First-principles data

According to r²SCAN+D3(BJ)-ATM, a neutral P vacancy (site 1 of 4) in InAl2P3 (R3, No. 146) (48-atom supercell) has a total magnetic moment per cell of 1 μ_B and a highest spin magnetic moment among all atomic sites of 0.092 μ_B.

According to HSE, the (100) surface of GaB2P3 (Imm2) (8.4 Å film) has an electron affinity χ of 4.55 eV.

According to GGA-PBEsol, a (100)-oriented surface of Ti4VBi2 (I4/mcm, No. 140) (10.4 Å thick film) has an electronic DOS in a window of about ±0.2 eV centered on the Fermi energy of 1.098 states/eV per atom.

At the HSE level, a (110)-oriented surface of Ca5Mg4Y (P4/mmm, No. 123) (8.2 Å thick film) (remark: doubtful: it includes the strain energy of another functional's geometry) shows a surface energy of 0.58 J m-2.

According to LDA, Zr2Br3ClI4 (P1, No. 1) (remark: doubtful: it includes the strain energy of another functional's geometry) has an energy of mixing ΔE_mix (reference states: ZrBr2I2 and ZrCl2I2, both in space group C2/c) of 0.923 meV per atom.

According to r²SCAN, Nb at the Mo position in Mo2CSi (P-6m2, No. 187) (on 1 of 18 sublattice sites) has an electronic DOS in a window of about ±0.4 eV centered on the Fermi energy of 0.493 states/eV per atom.

According to GGA-PBEsol, AgZn2AlSe4 (I-42m, No. 121) has a calculated energy band gap of 1.04 eV.

According to r²SCAN, Te at the S position (next to 3 Nb) in a sheet of NiNb2S4Se2 (on 1 of 12 sublattice sites) has an electronic DOS in a window of about ±0.4 eV centered on the Fermi energy of 0.189 states/eV per atom.

According to rMS-RPBEl, a sheet of ScSiSe3 (R-3, No. 148) (thickness of 2 layers) has an electron affinity χ of 4.62 eV.

At the MACE-MPA-0 (machine-learned potential) level, Fe at the Cu position in CuAu-ordered copper indium disulfide (P-4m2, No. 115) (on 1 of 8 sublattice sites) shows an energy of substitution of 0.86 eV.

According to r²SCAN, a (100) film of Hf2TaSi2 (approximately 14 Å thick, indexed in the ordered unit cell, with Ti on the outermost Hf sites) (remark: doubtful) has a workfunction of 4.19 eV.

At the SevenNet-0 (machine-learned potential) level, Sn at the Ge position in Pt2PdGe (Fmmm, No. 69) (on 1 of 8 sublattice sites) shows an energy of substitution of -0.01 eV.

According to r²SCAN, Ti4CoSn (P4/mcc) has an electronic DOS in a window of about ±0.4 eV centered on the Fermi energy of 1.200 states/eV per atom.

According to LDA, a (110) film of Sr5MgIn4 (thickness: approx. 9 Å) has a workfunction of 3.37 eV.

According to r²SCAN, Cd at the Zn position in Zn2Sn2As3Sb (C2, No. 5) (on 1 of 8 sublattice sites) has an energy of substitution of 0.29 eV.

According to MACE-MPA-0 (machine-learned potential), a (010)-oriented surface of Ti2Ta2Zn (Fmmm, No. 69) (8.7 Å thick film) has a surface energy of 1.72 J m-2.

According to LDA, a (110)-oriented surface of Au4Ag3 (Immm, No. 71) (11.7 Å thick film) has a workfunction of 5.30 eV.

At the PET-OMat-S (machine-learned potential) level, Pt3Ni7 (C2/m, No. 12) shows an atomic volume of 12.4 Å³ per atom.

At the r²SCAN level, Mg2IrZn2 (C2/c) shows a min. internuclear distance of 2.594 angstrom.

According to HSE, a (100)-oriented surface of LaSnSe (P4/nmm, No. 129) (4.2 Å thick film) (remark: doubtful) has a calculated energy band gap of 0.66 eV.

According to LDA, the (101) surface of LaRhAsF (P4/nmm) (10.9 Å film) has an electronic DOS in a window of about ±0.2 eV centered on the Fermi energy of 0.334 states/eV per atom.

According to PET-MAD-S 1.6 (machine-learned potential), Ga3Al2P4Sb (Cm, No. 8) has a ΘD (elastic) of 396.2 K.

At the HSE level, a neutral Sb vacancy (next to 8 Cs and 3 K) in Cs4RbKSb2 (P-6m2, No. 187) (32-atom supercell, referenced to the pure elements) (remark: doubtful: it includes the strain energy of another functional's geometry) shows a ΔEf of 2.70 eV.

According to vdW-DF-cx, Sb at the W position (next to 4 S and 2 Se) in a sheet of WSSe (Sb doping level: 12.5%) has a calculated largest gap near EF of 0.536 eV and a calculated energy gap between occupied and unoccupied states of 0.000 eV.